First-principles data

Calculations on Ga substituting for Pt in Pt2In3 (P-3m1) (1 in 12) with DFT-r2SCAN yield a cell parameter a of 4.602 angstrom, a c lattice constant of 5.548 angstrom, an average distance from the dopant site to its 11 nearest neighbors of 2.935 angstrom and a ΔV/V (per-atom volumes) of 1.155 %.
Calculations on I substituting for Te (6-fold site) in a sheet of Bi3Te4 (25% I) with DFT-r2SCAN yield a cell parameter a of 4.710 angstrom, a thickness excluding van der Waals radii of 10.65 angstrom, an average distance from the dopant site to its 6 nearest neighbors of 3.481 angstrom and a ΔA_atom/A_atom of 6.382 %.
Calculations on Mg4AuZn3 (R-3m, No. 166) with DFT-r2SCAN yield a cell parameter a of 4.615 angstrom, a c lattice constant of 22.56 angstrom, a theoretical density of 5.870 g/cc, a mean nearest-neighbour (NN) spacing of 2.801 angstrom and a min. internuclear distance of 2.788 angstrom.
With rVV10, we obtain for PdTeO3 (C2/m, No. 12) (remark: doubtful: a reported test of magnetic order or of stability may not show what is said of it) a cell parameter a of 8.533 angstrom, a c lattice constant of 6.157 angstrom and a ∠(a, c) of the conventional cell of 129.4 °.